formula	case	method	remark	shortest F-Ru distance [Å]	Bader charge of the F solute [e]	Voronoi volume of the F solute [Å³]
interstitial F at the asymmetric 70° grain boundary (10 -6 -4 1)/(8 -6 -2 -9) in hcp Ru	site ranked 72 of 79 from the most stable by a learned potential, 0.99 solute atoms per nm²	DFT (r2SCAN)	it moved off that site as it relaxed	2.16	-0.72	11.6